DFT results

At the r²SCAN+rVV10 level, Ba6IrPtBi (space group P312) shows a cell volume per atom of 49.8 Å³/atom.
According to HSE, Al2S3 (space group Cmc21) has a cell volume per atom of 22.5 Å³/atom.